Calculated properties

DFT (r2SCAN) predicts that tetragonal Mg3Au2 in P4/mbm, No. 127 has a density of 8.13 g/cm³, an energy above competing phases of 30 meV/atom, a cohesive energy of 2.92 eV/atom and a states at Fermi level of 0.30 per eV per atom.

DFT (r2SCAN) gives hexagonal Ta2CN in P63/mmc, No. 194 a density of 14.51 g/cm³, an energy above competing phases of 116 meV/atom, a cohesive energy of 7.99 eV/atom and a states at Fermi level of 0.25 per eV per atom.

r2SCAN+rVV10 predicts that orthorhombic NaBN in Pma2, No. 28 has a density of 1.30 g/cm³, a cohesive energy of 4.94 eV/atom and a states at Fermi level of 0.154 per eV per atom.

r2SCAN+rVV10 predicts that antifluorite disodium telluride has a density of 3.04 g/cm³, an energy above competing phases of -202 meV/atom and a cohesive energy of 2.69 eV/atom. In the lab, it shows a density of 2.9 g/cm³ and a cohesive energy of 2.52 eV per atom (heats of formation).

DFT (r2SCAN) gives Rb2IrAs2 in Amm2 a density of 5.68 g/cm³, an energy above competing phases of 123 meV/atom and a cohesive energy of 3.28 eV/atom.

r2SCAN+rVV10 gives monoclinic AgC2O2 in C2/m, No. 12 a density of 4.50 g/cm³, an energy above competing phases of 448 meV/atom and a cohesive energy of 5.24 eV/atom.

DFT (r2SCAN) predicts that triclinic Pb4MgIn2O8 in P-1, No. 2 has a density of 8.13 g/cm³, an energy above competing phases of 140 meV/atom and a cohesive energy of 4.24 eV/atom.

DFT (r2SCAN) predicts that AcBiSb2O8 in C2 has a density of 7.85 g/cm³ and a cohesive energy of 4.80 eV/atom.